Computed values

surface reaction BH$_{3}$_ads → BH$_{2}$_ads + H_ads on Rh(111) with 4.0 × 10¹⁴ cm⁻² of preadsorbed Cl, A = 1.01 nm² by rev-vdW-DF2 -> breaking B-H bond distance at the TS 1.97 Å, modulus of the imaginary harmonic frequency of the transition structure on a rigid slab 219 cm-1, Bader charge on the adsorbate in the transition state (net) 0.13 e, ΔZPE‡ (forward) -0.05 eV